Computed values

[r2SCAN] amorphous HfO2 (6.7 OH per nm²) after substitution of Cl for OH at 3.3 per nm², recoil ejection of HfCl from the surface, kick along the outward normal to the group HfCl as a whole with ligands that it shared with its neighbours, which has 5 Hf-O, 1 Hf-Cl and 1 Cl-Hf bonds to the surface and whose Hf lies 3.39 Å below the highest atom, 1.19 nm² cell at 0 K (remark: a learned potential made the glass): mean partial charge from Bader analysis on the chlorine attached to it before momentum transfer = -0.69 e, mean partial charge from Bader analysis on the hafnium attached to it before momentum transfer = 2.61 e, mean partial charge from Bader analysis on the oxygen attached to it before momentum transfer = -1.32 e